Relaxed structures from a DFT study of interstitial O near the interface of orthorhombic Hf0.5Zr0.5O2(100) on amorphous SiO2

They can include metastable forms and reference structures, such as a clean host or a free molecule. Learned potentials proposed many of the starting structures, and made any amorphous part.

A periodic cell (Hf25O175Si37Zr25, charge +2), relaxed in HSE06:
262
Lattice="11.3069 0 0 0.0483 11.343 0 0 0 25.8547" pbc="T T T"
O 2.791 5.98 0.046
O 10.917 5.433 0.123
O 9.738 7.899 0.121
O 11.139 10.24 0.148
O 6.77 1.112 0.201
O 9.344 1.96 0.295
O 4.732 7.792 0.269
O 7.197 8.821 0.264
O 2.445 10.803 0.301
O 4.885 4.225 0.419
Zr 2.413 1.779 0.942
Zr 9.139 4.18 1.016
Hf 1.321 4.936 1.207
Hf 5.91 2.848 1.35
Zr 4.599 5.946 1.254
Zr 0.052 8.578 1.344
Zr 6.869 10.745 1.286
Hf 10.475 0.61 1.425
Hf 8.175 7.408 1.43
Hf 3.677 9.554 1.381
O 4.255 1.636 1.795
O 10.952 3.677 1.81
O 6.536 6.245 1.847
O 1.986 8.512 1.845
O 8.791 10.767 1.752
O 7.705 3.395 2.42
O 0.936 1.073 2.472
O 2.01 3.378 2.491
O 3.051 5.587 2.518
O 5.384 10.154 2.497
O 8.864 5.658 2.555
O 9.852 7.973 2.598
O 6.494 1.097 2.748
O 0.625 6.383 2.713
O 11.034 10.234 2.717
O 4.2 7.93 2.756
O 5.273 4.101 3.003
O 7.486 8.688 2.972
O 3.061 10.782 3.013
O 9.791 1.641 3.111
Zr 4.682 0.603 3.696
Zr 0.213 2.834 3.651
Zr 7.036 5.149 3.671
Zr 2.45 7.392 3.67
Zr 9.266 9.725 3.76
Hf 7.967 1.85 4.037
Hf 3.442 4.093 4.026
Hf 10.278 6.365 4.026
Hf 1.258 10.926 4.017
Hf 5.697 8.621 4.053
O 3.533 2.04 4.478
O 10.374 4.309 4.476
O 5.855 6.567 4.498
O 1.283 8.84 4.471
O 8.095 11.141 4.534
O 0.514 1.305 5.04
O 7.305 3.6 5.047
O 2.787 5.837 5.043
O 9.583 8.129 5.079
O 5.072 10.387 5.065
O 1.691 3.574 5.235
O 8.497 5.862 5.203
O 6.184 1.333 5.327
O 3.957 8.107 5.3
O 10.746 10.404 5.278
O 0.259 6.579 5.622
O 9.198 2.072 5.741
O 4.69 4.292 5.705
O 6.997 8.867 5.689
O 2.502 11.131 5.696
Zr 2.312 1.835 6.32
Zr 9.104 4.118 6.318
Zr 4.581 6.368 6.32
Zr 0.081 8.664 6.301
Zr 6.858 10.937 6.331
Hf 10.361 0.662 6.646
Hf 8.128 7.453 6.631
Hf 3.655 9.72 6.65
Hf 5.849 2.918 6.691
Hf 1.357 5.158 6.655
O 6.433 6.269 7.111
O 1.921 8.617 7.128
O 4.137 1.782 7.2
O 10.944 4.028 7.151
O 8.683 10.871 7.182
O 0.831 1.161 7.589
O 9.913 7.976 7.639
O 7.628 3.469 7.707
O 3.127 5.703 7.652
O 5.421 10.263 7.675
O 8.775 5.721 7.839
O 11.029 10.249 7.835
O 1.983 3.43 7.938
O 4.267 8.013 7.877
O 6.525 1.194 7.973
O 0.747 6.309 8.302
O 7.53 8.592 8.325
O 9.777 1.797 8.407
O 5.237 4.003 8.409
O 3.074 10.864 8.37
Zr 6.943 5.246 8.937
Zr 2.501 7.455 8.895
Zr 9.226 9.758 8.913
Zr 4.757 0.665 8.993
Zr 0.185 2.909 8.968
Hf 10.218 6.438 9.2
Hf 1.228 10.836 9.168
Hf 5.704 8.726 9.315
Hf 7.941 1.948 9.371
Hf 3.424 4.043 9.382
O 1.208 8.784 9.649
O 5.707 6.634 9.679
O 10.321 4.378 9.823
O 3.547 1.991 10.01
O 8.314 11.303 9.971
O 0.654 1.243 10.086
O 2.73 5.845 10.239
O 9.606 8.177 10.231
O 5.159 10.492 10.259
O 7.307 3.726 10.397
O 8.419 5.991 10.402
O 10.722 10.4 10.373
O 3.895 8.221 10.538
O 6.201 1.471 10.628
O 1.616 3.559 10.635
O 7.032 8.989 10.934
O 4.669 4.335 11.042
O 11.324 6.574 11.006
O 9.164 2.231 11.136
O 2.254 10.859 11.117
Zr 2.171 1.555 11.535
Zr 9.032 4.298 11.508
Zr 4.442 6.432 11.454
Zr 0.128 8.686 11.465
Hf 9.971 0.421 11.682
Zr 6.724 10.981 11.709
Hf 8.228 7.58 11.848
Hf 1.219 5.277 11.871
Hf 5.886 3.061 12.126
O 6.371 6.42 12.144
O 1.823 8.256 12.278
Hf 3.342 9.53 12.352
O 10.855 4.001 12.514
O 0.269 1.492 12.571
O 8.437 11.15 12.603
O 2.998 5.826 12.831
O 9.887 8.198 12.882
O 3.447 0.959 12.977
O 8.762 5.823 12.991
O 10.943 10.342 12.954
O 6.055 1.283 13.136
O 5.173 10.402 13.104
O 7.432 3.838 13.21
O 4.604 7.773 13.173
O 1.863 3.266 13.298
Si 0.25 2.862 13.41
O 7.279 8.319 13.521
O 4.491 3.409 13.554
Si 6.094 7.274 13.567
Si 4.778 0.511 13.806
O 0.798 5.855 13.777
Si 10.323 9.285 14.038
Si 7.789 5.176 14.146
O 2.693 9.862 14.198
Si 2.273 6.124 14.332
Si 3.143 3.499 14.403
O 6.466 6.05 14.599
O 10.927 2.593 14.818
O 0.302 8.715 14.809
O 9.19 9.591 15.144
O 2.887 4.886 15.175
O 2.532 7.442 15.197
Si 1.862 8.922 15.202
O 4.748 0.664 15.426
O 2.86 2.342 15.494
O 8.653 4.971 15.482
O 0.294 0.221 15.967
Si 10.989 1.694 16.162
Si 4.094 1.819 16.396
O 9.491 7.33 16.42
O 5.059 3.127 16.549
O 9.454 1.515 16.616
Si 9.185 8.912 16.636
Si 9.391 5.749 16.712
O 1.761 9.525 16.716
O 10.786 4.982 17.002
O 0.517 2.581 17.216
Si 0.509 10.45 17.159
O 7.487 3.046 17.369
O 7.764 9.104 17.44
O 10.427 9.625 17.412
Si 6.027 3.566 17.769
O 3.666 1.392 17.905
Si 8.693 2.14 17.892
Si 11.098 3.766 18.039
O 6.085 5.147 18.131
O 8.631 5.564 18.107
O 0.81 11.292 18.51
O 9.766 3.073 18.68
O 8.092 0.933 18.76
Si 7.06 8.878 18.913
Si 7.327 5.784 18.993
O 5.531 2.762 19.079
O 0.768 4.259 19.198
O 5.448 9.027 19.219
O 7.291 7.345 19.324
Si 4.237 1.848 19.372
O 1.27 6.847 19.614
O 7.776 9.919 19.918
Si 8.442 0.013 20.031
Si 0.306 10.914 19.997
O 0.579 9.345 20.12
O 4.684 0.539 20.182
O 10.059 11.172 20.167
Si 1.144 5.369 20.267
O 3.291 2.662 20.427
O 7.452 4.99 20.389
O 3.07 8.629 20.44
Si 1.532 8.149 20.544
Si 4.668 8.76 20.634
O 2.561 5.068 20.965
O 0.989 0.447 21.127
O 7.969 0.797 21.339
O 5.045 4.412 21.284
O 5.184 7.424 21.399
Si 3.542 3.905 21.461
O 0.041 5.409 21.474
Si 6.589 4.587 21.681
O 4.997 9.915 21.725
Si 4.648 0.147 21.753
O 1.012 7.756 22.04
O 7.177 3.207 22.249
O 3.227 0.422 22.426
Si 7.212 1.618 22.458
Si 1.649 0.659 22.565
O 5.729 0.999 22.607
Si 0.356 6.425 22.687
O 6.623 5.773 22.802
Si 5.504 6.936 22.896
O 3.345 3.635 23.063
O 1.348 2.126 23.196
O 1.542 5.843 23.638
O 4.186 6.353 23.648
O 10.307 6.597 23.58
O 1.133 10.939 23.662
O 8.084 1.429 23.822
O 6.038 8.174 23.825
Si 2.47 2.828 24.161
Si 2.773 6.557 24.383
O 2.675 8.239 24.406
O 1.33 8.62 24.611
O 3.295 1.724 24.997
Si 10.003 6.511 25.155
Si 7.954 1.957 25.309
Si 5.776 8.718 25.301
Si 1.087 10.995 25.257
O 0.77 7.658 25.45
O 1.841 3.536 25.566
O 7.456 3.447 25.692
O 8.565 5.844 25.694
O 5.203 10.179 25.741
O 0.604 1.145 25.801

A periodic cell (Hf25O175Si37Zr25, charge +1, net moment 1 μB), relaxed in HSE06:
262
Lattice="11.3069 0 0 0.0483 11.343 0 0 0 25.8547" pbc="T T T"
O 9.69 7.993 0
O 2.845 5.956 0.059
O 11.083 10.329 0.076
O 6.749 1.076 0.194
O 4.722 7.747 0.236
O 9.309 1.911 0.292
O 0.324 6.757 0.345
O 7.167 8.826 0.297
O 2.405 10.812 0.314
O 4.896 4.188 0.42
Zr 2.409 1.841 0.972
Zr 9.1 4.131 0.962
Hf 1.064 4.953 0.993
Zr 11.301 8.621 1.177
Zr 4.623 5.909 1.277
Zr 6.862 10.724 1.312
Hf 10.472 0.631 1.446
Hf 5.901 2.817 1.37
Hf 8.228 7.415 1.406
Hf 3.63 9.545 1.395
O 4.247 1.611 1.804
O 1.926 8.451 1.767
O 8.793 10.767 1.763
O 10.897 3.716 1.866
O 6.551 6.262 1.858
O 7.682 3.355 2.437
O 0.948 1.102 2.481
O 2.008 3.424 2.453
O 9.927 7.952 2.549
O 5.368 10.145 2.504
O 3.184 5.617 2.605
O 8.862 5.646 2.595
O 11.045 10.245 2.69
O 6.49 1.068 2.76
O 4.161 7.977 2.76
O 0.706 6.166 2.94
O 5.289 4.063 3.014
O 7.509 8.704 2.985
O 3.038 10.762 3.014
O 9.799 1.648 3.126
Zr 0.254 2.873 3.649
Zr 2.401 7.334 3.631
Zr 4.67 0.589 3.701
Zr 7.051 5.141 3.663
Zr 9.279 9.715 3.734
Hf 7.972 1.846 4.039
Hf 3.43 4.113 4.013
Hf 10.296 6.328 4.026
Hf 5.69 8.605 4.04
Hf 1.241 10.919 4.014
O 3.515 2.03 4.468
O 10.349 4.273 4.528
O 5.857 6.558 4.497
O 1.278 8.826 4.474
O 8.112 11.13 4.539
O 0.513 1.313 5.044
O 7.306 3.592 5.064
O 2.771 5.845 5.094
O 9.585 8.121 5.057
O 5.072 10.378 5.063
O 1.691 3.579 5.236
O 8.488 5.851 5.232
O 6.179 1.323 5.329
O 3.986 8.099 5.323
O 10.749 10.404 5.272
O 4.688 4.29 5.709
O 0.214 6.57 5.698
O 6.992 8.86 5.699
O 2.499 11.124 5.699
O 9.177 2.054 5.766
Zr 2.314 1.832 6.307
Zr 9.109 4.112 6.32
Zr 4.582 6.363 6.315
Zr 0.086 8.652 6.284
Zr 6.866 10.925 6.317
Hf 10.367 0.66 6.635
Hf 8.135 7.448 6.616
Hf 3.659 9.708 6.639
Hf 5.855 2.918 6.68
Hf 1.363 5.162 6.664
O 6.435 6.274 7.124
O 1.924 8.605 7.134
O 4.14 1.779 7.195
O 10.951 4.02 7.173
O 8.687 10.868 7.187
O 0.835 1.16 7.594
O 9.91 7.982 7.641
O 7.628 3.468 7.724
O 3.139 5.696 7.682
O 5.422 10.263 7.671
O 11.037 10.247 7.832
O 1.992 3.425 7.941
O 8.779 5.721 7.853
O 4.268 8.016 7.899
O 6.529 1.192 7.975
O 0.76 6.304 8.334
O 7.534 8.595 8.336
O 9.782 1.793 8.419
O 5.243 4.002 8.414
O 3.077 10.864 8.373
Zr 6.948 5.25 8.932
Zr 2.504 7.458 8.898
Zr 9.232 9.761 8.902
Zr 4.756 0.666 8.978
Zr 0.188 2.913 8.962
Hf 10.221 6.444 9.196
Hf 1.23 10.846 9.156
Hf 5.713 8.732 9.308
Hf 7.942 1.954 9.363
Hf 3.428 4.059 9.369
O 5.713 6.64 9.693
O 1.219 8.796 9.656
O 10.327 4.385 9.833
O 3.551 1.997 10.004
O 8.316 11.307 9.977
O 0.657 1.246 10.095
O 9.613 8.184 10.236
O 2.739 5.854 10.255
O 5.171 10.499 10.256
O 7.312 3.733 10.409
O 8.424 5.999 10.409
O 10.727 10.407 10.369
O 6.206 1.48 10.631
O 1.619 3.568 10.633
O 3.903 8.229 10.559
O 7.034 8.992 10.949
O 4.674 4.338 11.047
O 11.329 6.584 11.014
O 9.17 2.24 11.14
O 2.271 10.87 11.119
Zr 2.182 1.568 11.523
Zr 9.045 4.305 11.504
Zr 4.459 6.436 11.458
Zr 0.136 8.695 11.457
Hf 9.981 0.434 11.673
Zr 6.738 10.992 11.698
Hf 8.239 7.588 11.846
Hf 1.231 5.288 11.863
Hf 5.902 3.071 12.117
O 6.387 6.419 12.156
O 1.825 8.271 12.289
Hf 3.355 9.535 12.331
O 10.865 4.012 12.52
O 0.276 1.504 12.584
O 8.452 11.158 12.602
O 3.006 5.838 12.833
O 9.898 8.211 12.885
O 10.961 10.357 12.948
O 3.46 0.994 12.976
O 8.779 5.832 12.995
O 6.07 1.294 13.138
O 5.175 10.417 13.096
O 7.448 3.843 13.22
O 4.62 7.773 13.185
O 1.883 3.288 13.285
Si 0.272 2.879 13.411
O 7.295 8.32 13.534
O 4.518 3.433 13.564
Si 6.11 7.276 13.575
Si 4.786 0.527 13.796
O 0.805 5.869 13.778
Si 10.339 9.303 14.028
Si 7.806 5.183 14.145
O 2.713 9.878 14.191
Si 2.28 6.14 14.328
Si 3.159 3.522 14.391
O 6.486 6.054 14.612
O 10.994 2.638 14.844
O 0.313 8.742 14.817
O 9.209 9.615 15.14
O 2.896 4.903 15.174
O 2.538 7.456 15.197
Si 1.88 8.941 15.19
O 4.755 0.683 15.421
O 2.867 2.367 15.487
O 8.677 4.986 15.483
O 0.331 0.259 15.986
Si 11.033 1.734 16.181
Si 4.101 1.841 16.383
O 9.509 7.349 16.427
O 5.069 3.147 16.544
O 9.488 1.557 16.609
Si 9.211 8.935 16.626
Si 9.405 5.767 16.713
O 1.786 9.543 16.709
O 10.8 5.003 17.021
Si 0.537 10.468 17.157
O 0.537 2.61 17.266
O 7.497 3.063 17.358
O 7.789 9.139 17.427
O 10.452 9.647 17.407
Si 6.037 3.582 17.762
O 3.666 1.424 17.894
Si 8.706 2.161 17.881
Si 11.099 3.796 18.073
O 6.096 5.162 18.131
O 8.64 5.578 18.106
O 0.841 11.289 18.519
O 8.107 0.939 18.731
O 9.761 3.094 18.692
Si 7.082 8.909 18.893
Si 7.336 5.807 18.989
O 5.544 2.774 19.072
O 5.469 9.067 19.188
O 0.731 4.306 19.256
O 7.302 7.373 19.297
Si 4.24 1.872 19.361
O 1.295 6.883 19.654
O 7.794 9.94 19.911
Si 8.453 0.038 20.017
Si 0.318 10.933 20.003
O 4.672 0.551 20.157
O 0.592 9.368 20.168
O 10.069 11.197 20.153
Si 1.139 5.413 20.319
O 3.307 2.689 20.424
O 7.461 5.035 20.396
O 3.106 8.672 20.431
Si 1.572 8.187 20.577
Si 4.706 8.801 20.611
O 2.559 5.081 20.996
O 0.992 0.488 21.118
O 7.966 0.841 21.308
O 5.056 4.445 21.268
O 5.245 7.47 21.368
Si 3.559 3.925 21.47
O 0.054 5.499 21.532
Si 4.654 0.173 21.732
Si 6.595 4.622 21.685
O 5.04 9.949 21.706
O 1.113 7.806 22.095
O 7.19 3.242 22.246
O 3.23 0.409 22.407
Si 7.214 1.65 22.442
Si 1.659 0.687 22.556
O 5.72 1.054 22.568
O 6.614 5.803 22.811
Si 0.386 6.506 22.755
Si 5.532 7.001 22.88
O 3.391 3.652 23.071
O 1.386 2.162 23.164
O 4.159 6.471 23.572
O 1.563 5.903 23.705
O 10.401 6.707 23.686
O 1.128 10.983 23.655
O 8.064 1.417 23.805
O 6.049 8.223 23.825
Si 2.503 2.833 24.16
Si 2.823 6.551 24.433
O 2.591 8.274 24.65
O 1.341 8.635 24.691
O 3.296 1.718 25.001
Si 7.927 1.921 25.302
Si 10.191 6.432 25.287
Si 5.762 8.715 25.325
Si 1.077 11.066 25.254
O 1.869 3.558 25.53
O 10.671 4.782 25.551
O 7.428 3.417 25.666
O 0.612 1.21 25.817
O 8.644 5.906 25.843
O 5.158 10.161 25.76

A periodic cell (Hf25O175Si37Zr25, charge +1, net moment 1 μB), relaxed in HSE06:
262
Lattice="11.3069 0 0 0.0483 11.343 0 0 0 25.8547" pbc="T T T"
O 2.84 5.952 0.054
O 11.079 10.324 0.071
O 6.745 1.071 0.19
O 4.716 7.744 0.231
O 9.305 1.907 0.287
O 0.318 6.752 0.341
O 7.162 8.821 0.293
O 2.401 10.807 0.308
O 4.891 4.183 0.416
Zr 2.405 1.837 0.966
Zr 9.096 4.127 0.957
Hf 1.06 4.948 0.987
Zr 11.297 8.617 1.171
Zr 4.618 5.905 1.271
Zr 6.858 10.72 1.307
Hf 10.467 0.627 1.441
Hf 5.896 2.813 1.366
Hf 8.224 7.411 1.401
Hf 3.626 9.541 1.391
O 4.243 1.606 1.8
O 1.921 8.447 1.762
O 8.789 10.762 1.758
O 10.892 3.711 1.861
O 6.546 6.258 1.853
O 2.004 3.42 2.448
O 7.678 3.35 2.432
O 0.944 1.098 2.476
O 9.923 7.948 2.545
O 5.364 10.14 2.5
O 3.181 5.613 2.6
O 8.857 5.642 2.591
O 11.041 10.241 2.685
O 6.486 1.064 2.756
O 4.156 7.973 2.756
O 0.702 6.161 2.936
O 5.285 4.058 3.01
O 7.505 8.699 2.98
O 3.034 10.758 3.01
O 9.795 1.643 3.121
Zr 0.25 2.869 3.644
Zr 2.396 7.329 3.626
Zr 4.666 0.585 3.696
Zr 7.047 5.136 3.658
Zr 9.275 9.71 3.73
Hf 7.968 1.842 4.034
Hf 3.426 4.109 4.008
Hf 10.292 6.324 4.021
Hf 5.686 8.6 4.036
Hf 1.237 10.915 4.009
O 3.511 2.026 4.464
O 10.345 4.269 4.523
O 5.853 6.554 4.492
O 1.274 8.822 4.47
O 8.108 11.126 4.534
O 0.509 1.308 5.039
O 7.302 3.587 5.059
O 2.767 5.841 5.09
O 9.581 8.117 5.052
O 5.068 10.374 5.059
O 1.687 3.574 5.232
O 8.484 5.847 5.228
O 6.175 1.319 5.324
O 3.982 8.095 5.318
O 10.745 10.399 5.268
O 4.684 4.286 5.705
O 0.21 6.566 5.694
O 6.988 8.856 5.694
O 2.494 11.12 5.695
O 9.173 2.05 5.761
Zr 2.31 1.827 6.302
Zr 9.105 4.107 6.315
Zr 4.578 6.359 6.311
Zr 0.082 8.648 6.279
Zr 6.862 10.921 6.313
Hf 10.363 0.655 6.63
Hf 8.131 7.443 6.612
Hf 3.655 9.704 6.635
Hf 5.851 2.914 6.675
Hf 1.359 5.158 6.659
O 6.43 6.27 7.12
O 1.919 8.601 7.129
O 4.136 1.775 7.19
O 10.947 4.016 7.169
O 8.682 10.864 7.182
O 0.83 1.156 7.589
O 9.905 7.978 7.637
O 7.623 3.464 7.719
O 3.135 5.692 7.678
O 5.418 10.259 7.667
O 8.775 5.716 7.848
O 11.032 10.243 7.827
O 1.988 3.421 7.936
O 4.263 8.012 7.894
O 6.524 1.188 7.971
O 0.756 6.299 8.33
O 7.53 8.591 8.331
O 9.778 1.789 8.415
O 5.239 3.998 8.409
O 3.073 10.86 8.368
Zr 6.943 5.246 8.928
Zr 2.5 7.454 8.894
Zr 9.227 9.757 8.897
Zr 4.752 0.662 8.973
Zr 0.183 2.908 8.958
Hf 10.217 6.44 9.192
Hf 1.225 10.842 9.152
Hf 5.708 8.727 9.304
Hf 7.938 1.95 9.359
Hf 3.424 4.055 9.364
O 5.709 6.636 9.688
O 1.214 8.792 9.651
O 10.323 4.38 9.828
O 3.547 1.993 10
O 8.312 11.303 9.972
O 0.653 1.241 10.09
O 9.609 8.179 10.231
O 2.735 5.85 10.25
O 5.167 10.494 10.251
O 7.308 3.729 10.404
O 8.42 5.995 10.404
O 10.723 10.403 10.364
O 6.202 1.476 10.626
O 1.614 3.564 10.628
O 3.899 8.225 10.555
O 7.03 8.989 10.944
O 4.67 4.334 11.042
O 11.325 6.58 11.009
O 9.165 2.236 11.135
O 2.267 10.865 11.115
Zr 2.178 1.564 11.518
Zr 9.04 4.301 11.5
Zr 4.455 6.432 11.453
Zr 0.131 8.691 11.452
Hf 9.976 0.43 11.668
Zr 6.734 10.988 11.694
Hf 8.234 7.584 11.842
Hf 1.227 5.284 11.859
Hf 5.898 3.067 12.112
O 6.383 6.415 12.151
O 1.821 8.267 12.285
Hf 3.351 9.53 12.326
O 10.861 4.008 12.516
O 0.272 1.5 12.579
O 8.448 11.154 12.598
O 3.002 5.834 12.828
O 9.893 8.207 12.88
O 10.956 10.352 12.943
O 3.456 0.99 12.972
O 8.774 5.828 12.99
O 6.066 1.291 13.133
O 5.17 10.413 13.091
O 7.444 3.839 13.214
O 4.615 7.77 13.18
O 1.879 3.284 13.28
Si 0.268 2.875 13.406
O 7.29 8.316 13.529
O 4.513 3.429 13.559
Si 6.106 7.272 13.57
Si 4.782 0.523 13.792
O 0.8 5.864 13.773
Si 10.334 9.299 14.024
Si 7.802 5.179 14.14
O 2.708 9.874 14.186
Si 2.276 6.136 14.323
Si 3.155 3.518 14.386
O 6.481 6.05 14.607
O 10.989 2.634 14.839
O 0.308 8.739 14.812
O 9.204 9.611 15.135
O 2.891 4.899 15.17
O 2.533 7.452 15.193
Si 1.875 8.937 15.185
O 4.751 0.679 15.416
O 2.862 2.363 15.482
O 8.672 4.981 15.478
O 0.326 0.255 15.981
Si 11.028 1.73 16.177
Si 4.096 1.837 16.378
O 9.504 7.345 16.421
O 5.064 3.144 16.539
O 9.483 1.553 16.604
Si 9.206 8.931 16.621
Si 9.401 5.763 16.707
O 1.782 9.539 16.704
O 10.796 4.999 17.016
Si 0.533 10.463 17.152
O 0.533 2.606 17.261
O 7.493 3.059 17.354
O 7.785 9.134 17.422
O 10.447 9.642 17.402
Si 6.033 3.578 17.757
O 3.661 1.42 17.889
Si 8.701 2.157 17.876
Si 11.095 3.793 18.067
O 6.091 5.159 18.126
O 8.635 5.575 18.1
O 0.837 11.285 18.514
O 8.102 0.936 18.726
O 9.756 3.091 18.687
Si 7.077 8.904 18.888
Si 7.332 5.803 18.984
O 5.54 2.771 19.067
O 5.465 9.063 19.183
O 0.727 4.303 19.25
O 7.297 7.369 19.293
Si 4.235 1.869 19.356
O 1.29 6.88 19.649
O 7.79 9.936 19.905
Si 8.448 0.035 20.012
Si 0.313 10.93 19.998
O 10.065 11.194 20.149
O 4.667 0.548 20.152
O 0.586 9.364 20.164
Si 1.135 5.409 20.314
O 3.303 2.686 20.419
O 7.457 5.031 20.39
O 3.101 8.669 20.426
Si 1.568 8.184 20.572
Si 4.701 8.797 20.606
O 2.555 5.077 20.991
O 0.988 0.485 21.113
O 7.961 0.837 21.303
O 5.052 4.441 21.263
O 5.239 7.466 21.363
Si 3.555 3.922 21.465
O 0.049 5.495 21.526
Si 4.65 0.17 21.727
Si 6.591 4.618 21.68
O 5.036 9.946 21.701
O 1.109 7.802 22.09
O 7.186 3.239 22.241
O 3.225 0.404 22.402
Si 7.209 1.647 22.437
Si 1.654 0.683 22.55
O 5.714 1.051 22.563
Si 0.382 6.501 22.75
O 6.61 5.799 22.806
Si 5.527 6.997 22.875
O 3.387 3.648 23.067
O 1.382 2.158 23.159
O 4.155 6.465 23.568
O 1.123 10.979 23.65
O 1.558 5.898 23.7
O 10.396 6.702 23.681
O 8.06 1.413 23.8
O 6.043 8.219 23.821
Si 2.498 2.828 24.155
Si 2.818 6.546 24.428
O 2.587 8.271 24.64
O 1.338 8.632 24.687
O 3.292 1.713 24.996
Si 1.073 11.061 25.249
Si 7.923 1.916 25.297
Si 10.186 6.427 25.282
Si 5.757 8.711 25.32
O 1.865 3.553 25.525
O 10.666 4.777 25.546
O 7.424 3.413 25.662
O 0.609 1.206 25.812
O 8.639 5.901 25.838
O 9.685 7.988 25.849
O 5.154 10.157 25.755
